Ni2Si (Pnma), free-standing 1.23 nm thick (100) film, 30 atomic layers, both faces Ni-terminated and cut 0.63 Å above the next Ni layer by PBEsol on rescaled r2SCAN geometries => Fermi-level DOS per atom 0.512 states/(eV atom)